Simulation summary

1. PdCu3Zn4 (space group I4/mmm): r2SCAN mean Bader effective charge Q_B of Pd -0.60 e, mean Bader effective charge Q_B of Cu -0.12 e, mean Bader effective charge Q_B of Zn 0.24 e
2. PbAmF7 (space group P21): r²SCAN shifted to the HSE06 gap calculated blueshift of the absorption onset from the bandgap 0.03 eV, lowest photon energy with direct absorption coefficient α_dir ≥ 10 μm⁻¹ 2.18 eV, direct absorption coefficient at 589 nm 3.2 per μm, ideal solar cell efficiency for a 0.5 μm thick absorber with direct absorption only 22.2 %
3. LaPtZn2Ga (space group Imm2): r2SCAN Ga quadrupolar coupling constant C_Q (absolute value) 16.9 MHz, highest-frequency Ga NQR line 9.19 MHz
4. YSc3Au4 (space group R-3m): r2SCAN mean Bader effective charge Q_B of Y 1.75 e, mean Bader effective charge Q_B of Sc 1.65 e, mean Bader effective charge Q_B of Au -1.67 e